According to r2SCAN+rVV10, Ge(110) with one H on every top Ge atom after H→Br exchange of 2.2 per nm² (cell area 1.36 nm²) (remark: from a provisional projection) has a mean ICOHP per Br–Ge bond, added Br with 1 Ge neighbours of -5.27 eV and a mean Br-Ge bond order (ICOBI) for added Br bonded to 1 Ge of 0.85.